| crystal | space group | method | result | measured |
|---|---|---|---|---|
| tetragonal Al2AgKCl8 | I-4, No. 82 | HSE06 | theoretical Eg^dir 5.35 eV | - |
| rhombohedral TaLiO2 | R3m, No. 160 | r2SCAN | theoretical Eg^dir 2.18 eV | - |
| orthorhombic InLuKF7 | Amm2, No. 38 | HSE06 | theoretical Eg^dir 7.13 eV | - |
| double perovskite YBa2SbO6 | - | HSE06 | theoretical Eg^dir 5.83 eV; theoretical SOC-corrected band gap 5.83 eV; density 6.48 g cm⁻³; energy relative to the most stable decomposition products -95 meV atom⁻¹ | - |
| Ba3TiO5 | I4/mcm | HSE06 | theoretical Eg^dir 4.13 eV | - |
| Zn2SiO4 phase II | - | HSE06 | theoretical Eg^dir 4.76 eV; density 4.63 g cm⁻³; energy relative to the most stable decomposition products 27 meV atom⁻¹ | Zn2SiO4 (willemite, R-3): band gap = 5.4 eV, density = 4 g/cm³ |
| trigonal SnAc2Cl2 | P-3m1, No. 164 | HSE06 | theoretical Eg^dir 1.14 eV | - |
| tetragonal BiSbOS2 | P4/nmm, No. 129 | HSE06 | theoretical Eg^dir 0.48 eV | - |
| tetragonal InBaTl3I6 | I4mm, No. 107 | r2SCAN+rVV10 | theoretical Eg^dir 2.51 eV | - |
| Rb3BN2 | C2/c | HSE06 | theoretical Eg^dir 2.69 eV | - |
| orthorhombic Bi3CsS5 | Pnma, No. 62 | HSE06 | theoretical Eg^dir 2.13 eV | - |
| BiRhO3 | R3c | r2SCAN | theoretical Eg^dir 1.06 eV | - |
| orthorhombic SiCl2 | Pnma, No. 62 | HSE06 | theoretical Eg^dir 2.93 eV | - |
| trigonal VSnRbO4 | P3, No. 143 | HSE06 | theoretical Eg^dir 4.14 eV | - |
| orthorhombic BaLiCl3 | Cmcm, No. 63 | HSE06 | theoretical Eg^dir 6.30 eV | - |
| Rb3TlF6 | I4/mmm | HSE06 | theoretical Eg^dir 5.87 eV | - |